Simulation summary

Q: What does r²SCAN give for a Co substitutional on P in hexagonal molybdenum phosphide [P6̄m2, No. 187]?
A: The Co Bader charge is -0.12 e, the μ(Co) is 1.88 Bohr magnetons, the trace of the relaxation volume tensor is 1.5 Å³, the d_min(Co-Mo) is 2.51 angstrom and the d_min(Co-P) is 3.11 angstrom.

Q: What does r2SCAN on r2SCAN+rVV10 geometries give for a surface Co atom (bonded to 7 Si, and to C of the adsorbate; 0.5 Å below the adsorbate-free surface's top heavy atom) beside intact adsorbed acetylacetone (enol) on clean CoSi₂(111) surface with Si–Co–Si trilayer termination (adsorbate coverage of 0.91 per nm²)?
A: The Bader charge on Co in the ground state is -0.85 e and the Bader atomic charge q(Co) in the core-hole final state, hole charge counted is -0.63 e.

Q: What does r2SCAN on r2SCAN+rVV10 geometries give for a surface Co atom (bonded to H and 9 Co, and to S of the adsorbate; 0.1 Å above the adsorbate-free surface's top heavy atom) beside reacted BuSH (split into C4H9S (on Co) and H (on Co)) on bare (0001)-oriented cobalt surface (adsorbate coverage of 1.19 per nm²) (remark: other products may be lower)?
A: The Bader charge on Co in the ground state is 0.16 e, the Bader atomic charge q(Co) in the core-hole final state, hole charge counted is 0.04 e, the local spin magnetic moment on Co in the ground state is 1.67 Bohr magnetons and the local spin moment ms(Co) with the core hole present is 0.40 Bohr magnetons.

Q: What does r²SCAN give for interstitially incorporated Co in amorphous HfO₂ (q = 0, mean over supercells) (remark: a learned potential made the glass)?
A: The Bader charge of Co at the highest-energy point of the migration path is 0.37 e, the total magnetisation at the diffusion saddle point is 1 Bohr magnetons, the NN distance of Co (migration transition state, TS) is 1.93 angstrom and the strain energy of the glass at the transition state of migration is 1.05 eV.

Task: estimate the r²SCAN result for an extra Co atom in amorphous SiOCN with 11% H (charge 0, mean over cells) (remark: the glass is a bond-switching model).
Answer: Bader charge of Co at the highest-energy point of the migration path 0.36 e, total magnetisation at the diffusion saddle point 1 Bohr magnetons, NN distance of Co (migration transition state, TS) 1.63 angstrom and strain energy of the glass at the transition state of migration 2.03 eV

Task: estimate the r²SCAN result for Co migration by the vacancy mechanism in TaSi2 [P6222] (on Si's site, paired with a vacancy of Si).
Answer: QB(Co, TS) from Bader charge analysis -0.03 e, local magnetic moment on Co in the transition state 1.70 Bohr magnetons, V_rel (saddle point) -0.8 Å³, closest Co-Si contact in the saddle-point configuration 2.52 angstrom and closest Co-Ta contact in the saddle-point configuration 2.52 angstrom

Q: What does r²SCAN give for Co solute atom at an Zn lattice site near the I2 SF on (0001) of hexagonal zinc oxide [P6₃mc, No. 186] (net charge 0 e)?
A: The net atomic charge of Co from Bader analysis, site nearest the fault plane is 1.27 e, the nearest-neighbour distance of Co at the site closest to the fault plane is 1.975 angstrom, the Bader charge of Co far from the fault is 1.28 e, the Co nearest-neighbour distance far from the fault plane is 1.974 angstrom and the defect relaxation volume away from the fault, in the bulk-like region is 0.0 Å³.

Task: estimate the r²SCAN result for an extra Co atom in amorphous Si3N4 (charge 0, mean over cells' lowest sites) (remark: a learned potential made the glass; the guest binds to a flaw of the glass in some cells).
Answer: net Bader charge of Co 0.48 e and total magnetic moment 2 Bohr magnetons